We ran PBEsol on ordered GaTe₀.₅Se₀.₅ [P4/mmm] and found that its volume is 21.7 Å³/atom.
We ran PBE on manganese platinum oxide (MnPt₃O₈) [C2/m] ((001) plane strained biaxially by +1.5%) and found that its volume is 10.8 Å³/atom.